Ni2GaSbO6 (R3) / hybrid DFT (HSE06) / theoretical least direct gap 3.18 eV / theoretical band gap with spin-orbit coupling 3.14 eV
CsRa2Nb3O10 (P4/mmm) / DFT (r2SCAN) / mean Bader charge (Cs) 0.91 e / mean Bader charge (Ra) 1.63 e / mean Bader charge (Nb) 2.80 e / mean Bader charge (O) -1.26 e
Ti6MnSn2 (P-62m) / DFT (r2SCAN) / states at Fermi level with spin-orbit coupling 0.64 per eV per atom
Zn3MnS4 (P-43m) / DFT (r2SCAN) / quadrupole coupling size (Mn) 0.210 MHz / highest NQR line (Mn) 0.063 MHz / field gradient Vzz (S) -3.23 ×10²¹ V/m² / field gradient's asymmetry (S) 0.01 / quadrupole coupling size (S) 5.43 MHz / highest NQR line (S) 2.71 MHz
CsGa(SeO3)2 (C2/m) / r2SCAN shifted to the HSE06 gap / refractive index at long wavelengths 1.77 / electronic permittivity 3.15 / refractive index at 589 nm 1.80 / birefringence at long wavelengths 0.099 / birefringence at 589 nm 0.107 / Abbe number 42
IrPtZn4Si2 (P-6m2) / DFT (r2SCAN) / states at the Fermi level 0.14 per eV per atom
Hf2ZrNi4As4 (Pm) / DFT (r2SCAN) / nearest neighbours (Ni–As) 2.36 Å / nearest neighbours (Hf–As) 2.58 Å / nearest neighbours (Hf–Ni) 2.73 Å / nearest neighbours (Zr–As) 2.73 Å
Li6Nd(BO3)3 (P21/c) / DFT (r2SCAN) / elastic constant (C44) 43.2 GPa / elastic constant (C55) 30.8 GPa / elastic constant (C66) 47.5 GPa / elastic constant (C15) 17.3 GPa / elastic constant (C25) -1.1 GPa / elastic constant (C35) 4.0 GPa
Ti2S3 (P21/m) / DFT (r2SCAN) / states at the Fermi level 0.28 per eV per atom
Cs2CdCr4O14·2H2O (P-1) / DFT (r2SCAN) / electron density of states mass 19 m_e / effective density of conduction states at 300 K 2.1e+21 per cm³ / distance to the next conduction band 0.00 eV / hole mass 9.3 m_e / hole density of states mass 7.5 m_e / effective density of valence states at 300 K 5.2e+20 per cm³
ThOs4As12 (Im-3) / DFT (r2SCAN) / gap slope with pressure 14.7 meV/GPa / theoretical gap slope with log volume -2.18 eV / theoretical least direct gap slope with log volume -3.00 eV / hydrostatic bulk modulus 149 GPa
Ca3In12Sn (P4/mmm) / DFT (r2SCAN) / electrons per atom (filled shells, Sn 5p) 2.2 / band centre from the Fermi level (filled shells, Sn 5p) -3.39 eV